SnGe2Si5 (P3m1, trigonal), P replacing Si (P(Si)) (site 4 of 10), 1 in 30 by hybrid DFT (HSE06) => electronic density of states near the Fermi level (within about 0.4 eV) 0.111 states/eV per atom
Zr4GaAl (P4/mcc, tetragonal), Pb replacing Ga (Pb(Ga)), 1 in 4 by SCAN+rVV10 => electronic density of states near the Fermi level (within about 0.4 eV) 0.991 states/eV per atom
antiperovskite Cu4N by DFT (r2SCAN) => electronic density of states near the Fermi level (within about 0.4 eV) 0.331 states/eV per atom
La6IrTe2 (P31m, trigonal) by hybrid DFT (HSE06) => electronic density of states near the Fermi level (within about 0.4 eV) 0.802 states/eV per atom
Sr2Hg3Al (P-6m2, hexagonal) by DFT (r2SCAN) => electronic density of states near the Fermi level (within about 0.4 eV) 0.506 states/eV per atom
Nb5S2 (I4/mmm, tetragonal), neutral vacant Nb site (Va(Nb)) (4-fold site), 35-atom cell by BEEF-vdW => electronic density of states near the Fermi level (within about 0.4 eV) 0.716 states/eV per atom
Pd13Cu3 (Amm2) by N12 => electronic density of states near the Fermi level (within about 0.4 eV) 1.447 states/eV per atom
RuIr3 (P-6m2), Cu substituting for Ir (next to 12 Ir), 1 in 27 by DFT (r2SCAN) => electronic density of states near the Fermi level (within about 0.4 eV) 0.993 states/eV per atom
CaScTiPt2 (I-4m2, tetragonal) by r2SCAN+SOC => electronic density of states near the Fermi level (within about 0.4 eV) 0.707 states/eV per atom
Ru3Rh2Co5 (P3m1, trigonal), Ga replacing Co (Ga(Co)) (site 5 of 5), 6.67% Ga by DFT (PBEsol) (remark: doubtful) => electronic density of states near the Fermi level (within about 0.4 eV) 1.163 states/eV per atom, spin polarisation in the vicinity of the Fermi level -9.35 %, net spin magnetic moment per cell 13.54 μB, maximum local spin moment 1.746 μB
BaPt2Sb2 (C2/m, monoclinic), neutral vacant Ba site (Va(Ba)), 40-atom cell by rev-vdW-DF2 => electronic density of states near the Fermi level (within about 0.4 eV) 0.512 states/eV per atom
Ti5Hf2C2N5 (C2/m, monoclinic), neutral vacant Hf site (Va(Hf)), 42-atom cell by DFT (r2SCAN) => electronic density of states near the Fermi level (within about 0.4 eV) 0.291 states/eV per atom
LaNiGe (P63/mmc, hexagonal) by OFR2 => electronic density of states near the Fermi level (within about 0.4 eV) 0.919 states/eV per atom
Hf3CuZn8 (Cm, monoclinic), neutral vacant Zn site (Va(Zn)) (site 2 of 4), 36-atom cell by DFT (r2SCAN) => electronic density of states near the Fermi level (within about 0.4 eV) 0.610 states/eV per atom
MgCu4In (F-43m, cubic), Zn replacing In (Zn(In)), 1 in 4 by DFT (PBEsol) => electronic density of states near the Fermi level (within about 0.4 eV) 0.396 states/eV per atom
La3AlO (Cmcm, orthorhombic), Zr replacing La (Zr(La)) (15-fold site), 1 in 18 by hybrid DFT (HSE06) => electronic density of states near the Fermi level (within about 0.4 eV) 0.622 states/eV per atom
MgCu2SnTe4 (P-42m, tetragonal), Cd replacing Cu (Cd(Cu)), 6.25% Cd by DFT (PBEsol) => electronic density of states near the Fermi level (within about 0.4 eV) 0.178 states/eV per atom
Hf3Zr2S6Te4 (P1, triclinic) by optB88-vdW => electronic density of states near the Fermi level (within about 0.4 eV) 0.218 states/eV per atom
YCr6Ge6 (P6/mmm) by DFT (PBEsol) => electronic density of states near the Fermi level (within about 0.4 eV) 0.805 states/eV per atom
W2MoN3 (P-6m2, hexagonal), neutral N self-interstitial (N(i)), 24-atom cell by vdW-DF => electronic density of states near the Fermi level (within about 0.4 eV) 0.404 states/eV per atom
WIr2Co (Amm2, orthorhombic), neutral antisite Co on the Ir sublattice (Co(Ir)) (site 2 of 3), 32-atom cell by DFT (PBEsol) => electronic density of states near the Fermi level (within about 0.4 eV) 0.691 states/eV per atom, spin polarisation in the vicinity of the Fermi level 0.95 %, net spin magnetic moment per cell 4.21 μB, maximum local spin moment 0.540 μB
MgTi2O4 (I41/amd, tetragonal), Cd replacing Ti (Cd(Ti)), 1 in 8 by DFT (r2SCAN) => electronic density of states near the Fermi level (within about 0.4 eV) 0.264 states/eV per atom, spin polarisation in the vicinity of the Fermi level 78.08 %, net spin magnetic moment per cell 5.999 μB, maximum local spin moment 0.827 μB
BaPt2Cd4 (P42/mnm), In substituting for Cd, 1 in 16 by DFT (PBEsol) => electronic density of states near the Fermi level (within about 0.4 eV) 0.349 states/eV per atom
La3Co3Ni3As5P (Cmme, orthorhombic), close pair by HISS => electronic density of states near the Fermi level (within about 0.4 eV) 0.329 states/eV per atom
PtCu5 (Cm) by DFT (PBEsol) => electronic density of states near the Fermi level (within about 0.4 eV) 0.393 states/eV per atom
TaFe4Zn (F-43m, cubic), neutral vacant Ta site (Va(Ta)), 24-atom cell by HSE12 => electronic density of states near the Fermi level (within about 0.4 eV) 0.395 states/eV per atom, spin polarisation in the vicinity of the Fermi level -23.94 %, net spin magnetic moment per cell 40.16 μB, maximum local spin moment 2.977 μB
Hf2Fe2Cu (C2/c, monoclinic) by DFT (r2SCAN) => electronic density of states near the Fermi level (within about 0.4 eV) 0.942 states/eV per atom
Ca2La2Ru (P4/mmm, tetragonal), neutral antisite Ca on the La sublattice (Ca(La)), 30-atom cell by r2SCAN+SOC => electronic density of states near the Fermi level (within about 0.4 eV) 0.882 states/eV per atom
HfAgZn14 (Amm2, orthorhombic) by optB88-vdW => electronic density of states near the Fermi level (within about 0.4 eV) 0.289 states/eV per atom
Te3As4 (R-3m), neutral Te vacancy (6-fold site), 49-atom cell by r2SCAN+SOC => electronic density of states near the Fermi level (within about 0.4 eV) 0.343 states/eV per atom
Mn5FeGe3 (P63/mcm, hexagonal), Co replacing Mn (Co(Mn)) (11-fold site), 1 in 20 by DFT (PBEsol) => electronic density of states near the Fermi level (within about 0.4 eV) 0.845 states/eV per atom, spin polarisation in the vicinity of the Fermi level -1.13 %, net spin magnetic moment per cell 47.3 μB, maximum local spin moment 2.295 μB
W2RhAl5 (P4/mmm, tetragonal) by SCAN => electronic density of states near the Fermi level (within about 0.4 eV) 0.560 states/eV per atom